DFT results

Task: estimate the HSE result for the (10-10) surface plane of hexagonal Al₃RuSc₂ (P6₃/mmc, No. 194) (4.6 Å thick layer).
Answer: calculated E_gap 0.00 eV

Q: What does MS-PBEl give for the (100) surface plane of orthorhombic AuSb (Pnma, No. 62) (12.3 Å thick layer)?
A: The E_vac − E_F is 4.33 eV.

Q: What does r²SCAN give for orthorhombic Al₅Cu₂Ni₃ (Cmmm, No. 65)?
A: The average DOS within approximately ±0.2 eV of the Fermi level is 0.249 states/eV per atom.

Task: estimate the PBEsol+DMFT result for the (0001) surface of CoPt2Al4 (R-3m) (13.5 Å film).
Answer: largest screened d-shell local moment in the paramagnetic phase 0.074 Bohr magnetons, largest instantaneous d-shell magnetic moment 1.353 Bohr magnetons and mass enhancement m*/m 1.143

Task: estimate the PET-MAD-S 1.6 (machine-learned potential) result for a P_C center in hexagonal C₂SeSnV₄ (P-6m2, No. 187) (sublattice concentration 1/8).
Answer: substitution energy 0.32 eV

Q: What does SOGGA give for Ir substituting for Al in V3Al (Pm-3n) (1 in 8) (remark: doubtful: it includes the strain energy of another functional's geometry)?
A: The substitution energy is -1.88 eV.

Task: estimate the GGA-PBEsol result for a neutral V_Ga center in tetragonal AgGaSc₂ (P4/mmm, No. 123) (periodic cell with 32 atoms).
Answer: average DOS within approximately ±0.4 eV of the Fermi level 0.844 states/eV per atom

Q: What does GGA-PBEsol give for the (010) surface of HfZr3S6 (C2/m) (21.3 Å film)?
A: The E_vac − E_F is 4.11 eV.

Task: estimate the r²SCAN result for Sc4Bi2O (I4/mmm) (remark: doubtful: it relaxed to a cell whose proportions differ from the given one's by over 8%).
Answer: average volume per atom 21.1 Å3/atom

Task: estimate the HSE result for a neutral Rh-on-P antisite (next to 3 Rh) in La2RhPtP2 (P3m1) (54-atom cell, from the pure elements) (remark: doubtful: it includes the strain energy of another functional's geometry).
Answer: E_form 2.96 eV

Q: What does N12 give for the (010) surface plane of orthorhombic Ir₅Rh₄ (Immm, No. 71) (8.1 Å thick layer)?
A: The average DOS within approximately ±0.2 eV of the Fermi level is 1.481 states/eV per atom.

Q: What does r²SCAN give for a Zr_Ta center in tetragonal Mo₂TaVW₄ (P-4m2, No. 115) (sublattice concentration 1/4)?
A: The lattice constant a is 4.469 Å, the cell length c is 6.326 Å, the average nearest-neighbor distance at the 8-coordinate dopant site is 2.778 Å and the change in cell volume per atom is 0.518 %.

Task: estimate the optPBE-vdW result for the (100) surface of LaVNiP2 (I-4m2) (7.6 Å film).
Answer: net spin moment 0.36 Bohr magnetons per atom

Q: What does GGA-PBEsol give for the (001) surface of Pt3AgCu8 (C2/m) (6.4 Å film) (remark: doubtful)?
A: The average DOS within approximately ±0.2 eV of the Fermi level is 0.383 states/eV per atom.

Task: estimate the HSE result for rhombohedral BaClNSr (R3m, No. 160).
Answer: average volume per atom 25.3 Å3/atom

Q: What does GGA-PBEsol give for the (110) surface plane of cubic Au₂GaZr (Fm-3m, No. 225) (9.3 Å thick layer)?
A: The surface formation energy is 1.21 J m⁻².